First-principles data

## GeSn<sub>2</sub>Te<sub>2</sub>Se (space group C2)
r²SCAN results
calculated electronic band gap: 0.17 eV

## BAl<sub>3</sub>P<sub>2</sub>As<sub>2</sub> (space group Pmm2)
WC results
calculated electronic band gap: 0.70 eV

## Lu<sub>2</sub>SiO<sub>5</sub> (lutetium monosilicate) (space group C2/c)
HSE06 results
calculated electronic band gap: 6.43 eV
experiment: Lu2SiO5 (monoclinic C2/c): optical gap 6.19 eV (single crystal, 298 K, Ce-doped, (31-1) plate, linear extrapolation of absorption edge, optical transmission)

## CdZn5S4Te2 (space group P3m1), on the lattice of MgZn5S4Te2
HSE06 results
calculated electronic band gap: 0.49 eV

## NiSr<sub>2</sub>BaO<sub>4</sub> (space group C2/c)
HSE06 results
calculated electronic band gap: 3.27 eV

## Mn<sub>2</sub>Sb (dimanganese antimonide) (space group P4/nmm)
r²SCAN results
remark: not the ground state
calculated electronic band gap: 0.00 eV

## Cd<sub>4</sub>CsAs<sub>3</sub> (space group P4/mmm)
PBE0 results
calculated electronic band gap: 1.31 eV

## In2AlGaTe4 (space group I-42m)
rSCAN results
remark: doubtful: the gap is so narrow that the bands may be crossed or inverted
calculated electronic band gap: 0.09 eV

## ScAlO<sub>3</sub> (scandium orthoaluminate) (space group R3c)
r²SCANh results
calculated electronic band gap: 6.27 eV

## SrHe<sub>2</sub>TiF<sub>6</sub> (space group Fm-3m)
r²SCAN+D3(BJ) results
calculated electronic band gap: 5.50 eV

## Ge<sub>2</sub>TiCl<sub>8</sub> (space group C2/m)
vdW-DF3-opt1 results
calculated electronic band gap: 1.44 eV

## HfSiO<sub>4</sub> (hafnium(IV) silicate) (space group I4<sub>1</sub>/amd)
HSE06 results
calculated electronic band gap: 7.16 eV
experiment: HfSiO4 (amorphous): band gap 6.0 eV

## SnCu<sub>2</sub>Te<sub>3</sub> (space group Imm2)
HSE06 results
remark: doubtful
calculated electronic band gap: 0.28 eV

## delafossite CuYO<sub>2</sub> (space group R-3m)
HSE06 results
calculated electronic band gap: 3.96 eV
experiment: CuYO2 (phase not stated): optical gap 3.5 eV

## ScAsS<sub>3</sub> (space group R3c)
TASK results
calculated electronic band gap: 2.38 eV

## SnZrScC (space group P6<sub>3</sub>mc)
HSE06 results
calculated electronic band gap: 0.00 eV

## ordered Ta<sub>5</sub>Si<sub>0.5</sub>Ge<sub>0.5</sub> (space group C2/m)
rev-vdW-DF2 results
calculated electronic band gap: 0.00 eV

## Co<sub>4</sub>LuYb (space group I-4m2)
PBEsol+SOC results
remark: 4f levels left out
calculated electronic band gap: 0.00 eV

## Ag<sub>8</sub>SF<sub>6</sub> (space group R-3)
B3LYP+SOC results
calculated electronic band gap: 1.50 eV

## SnTiSe<sub>4</sub> (space group C2/m), ε<sub>biax</sub> = +2.4% in the (100) plane
r²SCAN+D3(BJ) results
calculated electronic band gap: 0.00 eV

## Mg<sub>2</sub>BaP<sub>2</sub> (space group Fddd)
PBEsol+D3(BJ) results
calculated electronic band gap: 0.85 eV

## Al<sub>2</sub>GaScN<sub>4</sub> (space group P4mm), at 6 GPa
HSE06 results
calculated electronic band gap: 1.85 eV

## Sn7C (space group P-43m), +4.5% shear strain between [001] and [110]
r²SCAN results
calculated electronic band gap: 0.00 eV

## ordered In<sub>0.75</sub>Ga<sub>0.25</sub>N (space group P-43m)
rSCAN results
calculated electronic band gap: 0.30 eV